The (010) surface of ZnSiS3 (space group Cc) (11.1 Å film) was studied in PBEsol, where its electron affinity equals 4.30 eV.
The (001) surface of Ni3Al4 (space group C2/m) (4.6 Å film) was studied in LDA, where its work function equals 4.52 eV.
A 2D sheet of NbWS₄ (space group Pmma) (layer number N = 1) was studied in optB88-vdW, where its density of states within about 0.2 eV of the Fermi level equals 0.490 states/eV per atom.
Within PBE, a 2D sheet of TaSe₂ is found to have a lattice constant a of 3.502 Å and a height between the outermost atoms of 3.302 Å.
Within PBEsol, a neutral Cu vacancy in Cu2InAlO4 (space group R-3m) (32-atom cell) is found to have a mean outward shift of the defect site's first shell of neighbours of 0.051 Å and a largest shift of a host atom of 0.072 Å.
In the lab, AgCl (Fm-3m) shows an ionisation energy of 7.55 eV (UPS). Within HSE06, rock-salt AgCl(110) surface (11.9-Å-thick slab) is found to have an ionization potential of 6.74 eV.
TiTaGe₂(010) surface (space group Amm2) (9.0-Å-thick slab) was studied in PET-OMat-S (machine-learned potential) (remark: doubtful), where its surface energy equals 1.40 J/m2.
YScInN₃(010) surface (space group Imm2) (9.4-Å-thick slab) was studied in PBEsol, where its electron affinity equals 2.73 eV.
The (010) surface of Na3PN2O6 (space group Imm2) (15.7 Å film) was studied in HSE06@PBE, where its calculated smallest direct gap equals 4.163 eV.
Hg₂Zn₃S₃Se₂ (space group Cm) was studied in PBE, where its volume equals 24.2 Å³/atom.
Ti₂Mo₂CN (space group I4̄m2) was studied in PBE, where its elastic constant C33 equals 220.5 GPa and its elastic constant C44 equals 84.50 GPa.
The (10-11) surface of TaN (space group P-62m) (9.7 Å film) was studied in SevenNet-0 (machine-learned potential), where its surface energy equals 1.55 J/m2.
A neutral Mo antisite on the W site in WMo₃N₄ (space group P6̄m2) (supercell of 32 atoms) was studied in PBE, where its density of states within about 0.4 eV of the Fermi level equals 0.433 states/eV per atom.
Within PBE, Cu₂NiSn(100) surface (space group Pmn2₁) (8.5-Å-thick slab) (remark: doubtful: it includes the strain energy of another functional's geometry) is found to have a surface energy of 1.13 J/m2.
Within HSE06@PBE, HfSnSe₄ (space group P3̄m1) is found to have a calculated widest gap near the Fermi level of 0.958 eV and a calculated gap between filled and empty levels of 0.958 eV.
Within LDA, a 2D sheet of Bi₃Se₄ (space group R3̄m) (layer number N = 1) is found to have a density of states within about 0.2 eV of the Fermi level of 0.345 states/eV per atom.
Within PBEsol, Zn₆As₃BrCl₂ (space group P31m) is found to have a lattice constant a of 7.068 Å, a lattice constant c of 6.631 Å, a density of 4.444 g/cm³, a mean distance to the nearest neighbour of 2.413 Å and a shortest distance between two atoms of 2.342 Å.
orthorhombic FeB₄(010) surface (10.5-Å-thick slab) was studied in r2SCAN+rVV10 (remark: doubtful), where its work function equals 5.89 eV.
Within HSE06@PBE, the (11-20) surface of AlInN2 (space group R3m) (9.9 Å film) is found to have an ionization potential of 6.03 eV.
Hf3TiS8 (space group P-3m1) was studied in PBE+D3(BJ), where its volume equals 20.7 Å³/atom.
Ag₂CuSn(010) surface (space group P2₁/m) (4.5-Å-thick slab) was studied in PBE, where its work function equals 4.40 eV.
B20 NiSi(001) surface (space group P2₁3) (8.9-Å-thick slab) was studied in PET-MAD-S 1.6 (machine-learned potential), where its surface energy equals 0.95 J/m2.
Sn substituting for In in InGaAsSb (space group R3m) (1 in 7) was studied in PBE, where its lattice constant a equals 4.401 Å, its lattice constant c equals 21.68 Å, its mean distance from the doped site to its 4 nearest neighbours equals 2.777 Å and its change in volume per atom equals 0.786 %.
The (11-20) surface of Sc3AlN4 (space group R-3m) (6.3 Å film) was studied in SCAN, where its ionization potential equals 3.86 eV.
The (010) surface of CSi2 (space group C2/m) (4.8 Å film) was studied in PBE, where its work function equals 4.64 eV.
In experiments on Si3N4 (phase not stated), the mean surface energy is 1.8 J/m² (clean powder). Within PBE, the (0001) surface of beta-Si3N4 (space group P63/m) (7.3 Å film) (remark: doubtful: it includes the strain energy of another functional's geometry) is found to have a surface energy of 2.68 J/m2.
zinc-blende SiGe was studied in PBE, where its volume equals 21.9 Å³/atom.
Within PBE, a neutral Ge interstitial in Ge₄STe₃ (space group Cm) (supercell of 32 atoms) is found to have a calculated gap between filled and empty levels of 0.000 eV.
Within PBEsol, a neutral As-site vacancy in In₃P₂As (space group P3m1) (24-atom supercell, elemental reference states) (remark: doubtful) is found to have a formation energy of 2.29 eV.
LiAg(101̄0) surface (space group R3̄m) (6.8-Å-thick slab) was studied in PBEsol (remark: doubtful: it includes the strain energy of another functional's geometry), where its surface energy equals 0.75 J/m2.
A 2D sheet of SiSSe (space group P3m1) (3-layer stack) was studied in r2SCAN+rVV10, where its hole mass (harmonic mean over directions) equals 0.402 m_e.
The (11-20) surface of wurtzite InN (space group P63mc) (7.2 Å film) was studied in PBE, where its surface energy equals 1.25 J/m2.